At the BEEF-vdW level, Co6PtNi [C2/m] (+2.4% uniaxial strain along [100]) shows a magnetic moment per atom of 1.4 μ_B/atom.

According to SCAN+rVV10, MnPdSeS₃ [Cm, #8] (+1.6% uniaxial strain along [010], other dimensions held) has a magnetic moment per atom of 0.5 μ_B/atom.

According to HSE06, Ba₃Fe₃Si₂TaO₁₄ [P321, #150] (spins up-up-down) has a magnetic moment per atom of 0.2 μ_B/atom.

According to PBEsol+SOC, Dy₂BiO₂ [I4/mmm, #139] (at 10 GPa) has a magnetic moment per atom of 1.9 μ_B/atom.

At the r2SCAN level, Fe6In2N [Fm-3m] shows a magnetic moment per atom of 1.7 μ_B/atom.

At the r2SCAN level, CrWN2 [Cm] (-2.25% biaxial strain in the (001) plane, other dimensions held) shows a magnetic moment per atom of 0.0 μ_B/atom.

According to WC, ScMnC₂ [P4/nmm, #129] has a magnetic moment per atom of 0.3 μ_B/atom.

At the PBEsol level, NpPt [Cmcm, #63] (+3% biaxial strain in the (001) plane) shows a magnetic moment per atom of 2.0 μ_B/atom.

At the vdW-DF2 level, Mn₃PtNi₄ [I4/mmm, #139] shows a magnetic moment per atom of 0.7 μ_B/atom.

At the r2SCAN level, MnFe₅Al₄ [P4/mmm, #123] shows a magnetic moment per atom of 1.3 μ_B/atom.

At the rVV10 level, CrPd₈ [I4/mmm, #139] (spins alternating (001) planes) shows a magnetic moment per atom of 0.0 μ_B/atom.

According to PBEsol, Rh₃Co₄Ni [Pm, #6] (+4.5% shear strain between [100] and [010]) has a magnetic moment per atom of 1.1 μ_B/atom.

At the HSE06 level, Li₂MnSiSe₄ [I-4, #82] shows a magnetic moment per atom of 0.0 μ_B/atom.

At the HSE12s level, Ta2CoMo6 [C2/m] shows a magnetic moment per atom of 0.3 μ_B/atom.

At the rVV10 level, Fe2Ni9Pb [P4/mmm] shows a magnetic moment per atom of 0.9 μ_B/atom.

At the N12 level, MnCo₄Ga₃ [Pmmm, #47] (+0.8% biaxial strain in the (100) plane) shows a magnetic moment per atom of 0.6 μ_B/atom.